Simulation summary

oxygen-deficient Ga-doped rutile TiO2 (2 Ti-site Ga and 1 O vacancy in 8 f.u.), coherent epitaxial (101) film on IrO2, most stable of the arrangements tested, P1 structure, in the ideal rutile frame; DFT (PBEsol) (remark: not checked against measurements; for one orientation of the dopants; undoped rutile TiO2 comes out much too soft; includes local shifts around the defects); mean polar displacement of Ti along a: 0.046 Å; mean polar displacement of Ti along b: 0.066 Å; mean polar displacement of Ti along c: 0.071 Å; ionic polarization from formal charges: 11.9 μC/cm²